Computed values

Formula, Symmetry, Method, Result
IrCoLa2, "Amm2, orthorhombic", r2SCAN meta-GGA, Fermi-level density of states g(E_F) in the presence of SOC 0.62 per eV per atom; cohesive energy E_c including the spin-orbit interaction 5.02 eV/atom
Ho3Ir, Pnma, r2SCAN meta-GGA, Fermi-level density of states g(E_F) in the presence of SOC 0.78 per eV per atom
Cu2Fe3Sn(PO4)6, P1, r2SCAN+U, Fermi-level density of states g(E_F) in the presence of SOC 0.22 per eV per atom
Pd7CaTe2, "I4/mmm, tetragonal", r2SCAN meta-GGA, Fermi-level density of states g(E_F) in the presence of SOC 0.50 per eV per atom